Q: What does PBEsol on HSE06 geometries give for the (Ca_{Al}–V_{O}) defect complex in alpha-Al2O3 (charge +2, spin 1/2, about C1 symmetry, nucleus: O with 3 Al at 1.89 to 2.02 Å and 1 Ca at 2.78 Å, with the most spin)?
A: The ¹⁷O Fermi contact term is -25.6 MHz, the anisotropic part b of the ¹⁷O hyperfine interaction (A∥ = a_iso + 2b) is -84.2 MHz, the e²qQ/h for ¹⁷O is -8.10 MHz and the spin-up minus spin-down electron count in the atom's Voronoi cell is 0.553 electrons.

Q: What does RPBE give for diffusion of the pair of substitutional Cl and a vacancy on Co sites along the coincidence interface of Si-terminated CoSi2(111) with Si-terminated 3C-SiC(111) (matched at 9:13 surface cells, rotated by 13.9°, SiC strained by 1.5% and 1.5%) (remark: the same calculation in r2SCAN missed its lab check; an idealized interface; a path might leave an antisite behind; a lower path may exist)?
A: The ΔEm ([-101]) is 2.59 eV, the ΔEm ([1-21]) is 2.59 eV, the migration barrier along the easiest direction, referenced to bulk is 0.23 eV and the migration barrier in the easiest direction minus the bulk's, plus the segregation energy is -2.05 eV.

Q: What does r²SCAN+rVV10 give for a polar tetragonal (P4mm) BaTiO3(001) slab between the (001) faces of two short-circuited platinum electrodes (17 cation monolayers, BaO terminal planes, fcc Pt electrodes at the film's in-plane lattice, atomically sharp monodomain model, top-interface terminating cations all swapped for Pb, P↑ (toward the top interface)) (remark: not checked against measurements)?
A: The top-interface n-type SBH change from its stoichiometric value is -0.46 eV.

Q: What does RPBE on rescaled r²SCAN geometries give for a substrate-free layer, 0.61 nm thick, parallel to the (110) plane of Mo3Al (Pm-3n) (7 atomic layers, Mo termination top and bottom, bulk-truncated d12(Mo–Al) = 0.87 Å) (remark: this method missed its lab check on elements' work functions)?
A: The work function is 3.66 eV.

Q: What does r2SCAN give for an O atom (bonded to 2 In and 1 Ga; 3.71 Å from the defect) at an O vacancy holding one H (charge -1; as H on metal; the missing O was bonded to 2 In and 2 Ga; nearest metals Ga at 1.8 Å, In at 2.4 Å, Ga at 2.5 Å, In at 3.1 Å and In at 3.3 Å) in amorphous In-Ga-Zn oxide (In:Ga:Zn = 2:3:1) (remark: such values missed their lab check; a learned potential made the glass; it may ionize in a larger cell; metals trap two of the electrons, and in HSE06 such forms are almost never as stable as charge +1)?
A: The nuclear quadrupole coupling constant C_Q of ¹⁷O is 6.02 MHz and the η (EFG) is 0.61.

Q: What does LAK ΔSCF on r²SCAN geometries give for an O atom (of a hydroxyl; neighbours In at 2.22 Å (which has 5 O), In at 2.26 Å (5 O), In at 2.27 Å (6 O); H at 1.002 Å; 1.0 Å from the defect) at interstitial H (charge +1; as a hydroxyl; nearest metals In at 2.5 Å, In at 2.6 Å, In at 2.7 Å, In at 2.8 Å and Zn at 2.9 Å) in a-In-Zn-O (cation ratio In:Zn = 5:1) (remark: a learned potential made the glass; without the cell's charged background, about 0.2 eV higher per unit of positive charge)?
A: The O 1s XPS binding energy shift vs. the mean over O atoms in the defect-free film is 1.47 eV.

Task: estimate the r2SCAN result for Hf-doped GaN (P63mc, 6.25% of Ga sites substituted, 2.7×10²¹ cm⁻³) (periodic charge-neutral doping, pristine r2SCAN lattice constants, SOC not included) (remark: not checked against measurements).
Answer: average position of the lowest Hf d state in the conduction band above E_VBM 4.40 eV, onset of the lowest Hf d-derived states in the conduction band above the valence band maximum 4.17 eV, top of the lowest hafnium d level in the conduction band relative to the valence band maximum 4.73 eV, filling of the lowest Hf d level in the conduction band 0.0 % and hafnium share of the lowest Hf d band in the conduction band 51 %

Q: What does rev-vdW-DF2 give for Al(dmap)I2 adsorbed on Al/Cu-terminated θ-CuAl2(101) (dmap: 1-dimethylamino-2-propoxide) (remark: this method missed its lab check on binding energies; some starts fell apart, so it may be short-lived)?
A: The Gibbs adsorption energy within the harmonic approximation at 200 °C and 10 Pa is -0.05 eV, the Gibbs adsorption energy within the harmonic approximation at 300 °C and 10 Pa is 0.25 eV and the Gibbs adsorption energy within the harmonic approximation at 400 °C and 10 Pa is 0.54 eV.

Q: What does TASK on r²SCAN geometries give for InGaZnO4:W (R3m) at a doping concentration of 4.9×10²⁰ cm⁻³ (4% of Zn replaced) (Ga and Zn on distinct layers, neutral supercell dopants, host r2SCAN lattice constants, 3m site symmetry, SOC neglected) (remark: not checked against measurements)?
A: The total magnetic moment per dopant is 2.03 μ_B, the magnetic moment of the tungsten atom is 1.64 μ_B and the spin magnetic moment on the atoms coordinating W is 0.02 μ_B.

Task: estimate the PBEsol result for the band of the symmetric Ir-O stretch of O bonded to C and Ir (mixed with the C-C stretch of CH3 bonded to C; one mode per cell) at the reacting site after the step Si-H* + Ir(acac)3 → Si-Ir(acac)2* + Hacac on hydrogen-terminated silicon (100)-(2×1) with one hydrogen atom at each end of every dimer (cell area 1.2 nm²) (remark: the product may have lower forms).
Answer: average length of the stretching bonds 1.995 Å

Task: estimate the HISS result for substitutional vanadium on the Si site in 3C-SiC (μ_tot(q = 0) = 1 μB, μ_tot(q = -1) = 2 μB) (remark: such barriers missed their lab check, and real ones can be far lower).
Answer: classical e⁻ capture barrier (CCD curve crossing, q_initial = 0) 0.03 eV, Marcus electron-capture barrier, q = 0 0.03 eV and nonradiative hole capture barrier in the Marcus approximation, charge state -1 before capture 1.70 eV

Q: What does r²SCAN+rVV10 give for the etch step *Ga + *NH + HF(g) + HF(g) → *Ga-F + *NH-H + HF(g) (HF splitting its H-F bond over Ga and NH, with a second HF as the proton's relay) on GaN(10-10), with one F on each top Ga and one H on each top N (0.99 nm² cell) (remark: the saddle covers only a later part of the step)?
A: The Ga-F distance at the transition state (a bond that the reaction forms) is 1.95 Å, the F-H distance at the transition state (a bond that the reaction forms) is 1.16 Å, the N-H distance at the transition state (a bond that the reaction forms) is 1.24 Å, the transition-state F-H bond length, shorter of the two bonds broken is 1.13 Å, the F-H distance at the TS (longer of the two bonds cleaved) is 1.22 Å and the transition-state imaginary frequency ν‡ (lower limit) is 775 cm-1.

Task: estimate the r2SCAN result for Re on Ti's site in TiTaN2 (I41/amd) (an ordered alloy).
Answer: net Bader charge of rhenium 1.13 e, Re magnetic moment 0 μ_B, V_rel 2.9 Å³, minimum Re-N distance 2.15 Å and minimum Re-Ta distance 2.73 Å

Task: estimate the harmonic transition-state theory on RPBE//rev-vdW-DF2 result for the dissociation of adsorbed SiH4 into adsorbed SiH3 and adsorbed H on the Si-terminated (111) surface of CoSi2 precovered with 2.7 cyclopentadienyl (Cp) per nm² (surface cell area 1.49 nm²) (remark: the barrier may be too high, as the path starts above the reactants' lowest state; the layer rearranges into a higher form than its reference, and a lower one may exist; the search may have missed a lower arrangement of the layer; the saddle is mainly another motion than the bond's breaking).
Answer: 300 °C reverse rate constant per site at unit coverages, log10(k/s⁻¹) 4.4 and log10 of the probability of reaction per impinging gas molecule at 300 °C, provided the layer does not block it -9.1

Q: What does r²SCAN+rVV10 give for the band of the Si-O stretch of OH bonded to Si (mixed with the bend of OH bonded to Si; motion of the slab's own bonds; 10 modes per cell) at the reacting site before the step O-H* + HfCp2Cl2 → O-Hf(C5H5)2Cl* + HCl on hydroxylated (101) face of α-cristobalite SiO2 with 4.9 OH nm⁻² present as single silanols (cell area 1.6 nm²) (remark: such values missed their lab check in r2SCAN+rVV10)?
A: The intensity-weighted mean harmonic frequency is 922 cm-1 and the harmonic frequency ω of the deuterated analog (D for H) is 879 cm-1.

Q: What does HISS give for an intact Al-O bond near the interface of a-Al2O3 on SnO(001) (0.4 Å into the amorphous Al2O3 from interface 1, total charge 0, reaction: Al-O + HF → Al-F + H-O) (remark: one path at one site in one model; the bonds that change differ from those named; an end point may not be fully relaxed; may include a change elsewhere in the stack; more than one step, with one saddle converged; the path dips below its start; HSE06 and r2SCAN have different tops; not checked against measurements)?
A: The ΔE‡ (forward) is 0.14 eV.

Task: estimate the DD-r²SCAN result for Zn on Hf's site in HfSiO4 (I41/amd) (net spin 2 μB at charge +2 and 1 μB at charge +1) (remark: the same atoms are lower as another defect).
Answer: (2+/1+) charge transition level above the VBM 0.82 eV and (2+/1+) charge transition level below the CBM 7.76 eV

Q: What does HISS give for the point defect N_{i} in monoclinic ZrO2 (P21/c) (total magnetic moment 1 μB for q = +4 and 0 μB for q = +3, metastable configuration at q = +4) (remark: one charge is never the lowest (negative U); the host also self-traps holes; such barriers missed their lab check, and real ones can be far lower)?
A: The classical hole capture barrier at charge +3 from the configuration coordinate diagram is 0.15 eV.

Task: estimate the r²SCAN+rVV10 result for an Ag monomer on Au(111).
Answer: closest Au separation at the energetically most favourable adsorption site 2.71 Å, adsorption height at the most stable site, measured from the clean surface's topmost atom 2.05 Å, Bader partial charge at the energetically preferred site 0.26 e, absolute value of the Hirshfeld-projected spin moment on the adatom, most stable site 0.00 μ_B and energy of the hcp hollow relative to the fcc hollow 0.015 eV

Q: What does ωB97M-V without VV10//ωB97X-D3(BJ) give for gaseous SbCl3(NHMe2) (name: trichloro(dimethylamine)antimony)?
A: The permanent dipole moment is 6.58 D.

Q: What does PBEsol ΔSCF on r²SCAN+rVV10 geometries give for a C atom (in C2H6N; bonded to 3 H and N; C-N 1.46 Å) of the adsorbed product of the step Ti(NMe2)4 → Ti(NMe2)3* + NMe2* on bare (10-10) face of AlN (coverage 1.08 × 10¹⁴ cm⁻²) (remark: its lab check passed, but had no case like this; the product may have lower forms)?
A: The BE(C 1s) relative to E_vac of the surface prior to adsorption (single-line experimental calibration) is 289.94 eV.

Q: What does PBEsol ΔSCF on r²SCAN+rVV10 geometries give for a surface O atom (bonded to 2 Ti, and to Si of the adsorbate; 0.1 Å above the adsorbate-free surface's top heavy atom) beside reacted SiF4 (split into F3Si (on O and Ti) and F (on Ti)) on clean anatase TiO2(101) surface (coverage 0.86 × 10¹⁴ cm⁻²) (remark: its lab check passed, but had no case like this; other products may be lower)?
A: The BE(O 1s) relative to E_vac of the surface prior to adsorption (single-line experimental calibration) is 537.06 eV and the O 1s relative binding energy (substrate line set to zero) is 1.39 eV.

Q: What does RPBE on rescaled rev-vdW-DF2 geometries give for H out-diffusion at the Mo(110) surface (θ_H = 10.7 nm⁻² (6 atoms/cell), least-bound atom, IS: lowest minimum at depth 2.15–4.3 Å, FS: lowest subsurface minimum at depth ≤ 2.15 Å, rest of the adlayer still adsorbed) (remark: not checked against measurements; not the effective barrier, as the route passes a lower minimum that would trap the atom)?
A: The transition-state energy relative to the initial state, excluding zero-point energy is 0.32 eV.

Q: What does ωB97M-V/C-PCM//B3LYP-D4 give for the breaking of the Si-N bond in a cluster model of SiCN, SiF3-N(CH3)2, on reaction with HF2⁻ in the aqueous phase (with 3 extra explicit water molecules and 1 M etchant, via an associative route) (remark: this method missed its lab check)?
A: The free energy of adduct intermediate IM3 with respect to the isolated reactants at 25 °C is -103.9 kJ mol⁻¹, the Gibbs free energy change at 25 °C on going from the separated reactants to transition state 4 (breaking of the Si-N bond) is -53.1 kJ mol⁻¹ and the ΔG(separated reactants → product complex) at 25 °C is -121.1 kJ mol⁻¹.